| Compound | Symmetry | Theory | Result |
|---|---|---|---|
| Co2PtNi | Cmmm | MACE-MPA-0 (machine-learned potential) | frequency of the lowest Γ-point optical mode (negative values denote imaginary frequencies) 64.31 cm-1 |
| IrNi3GeSi3 | Pm | SCAN | mean density of states in a window of roughly ±0.2 eV centred on E_F 0.255 states/eV per atom |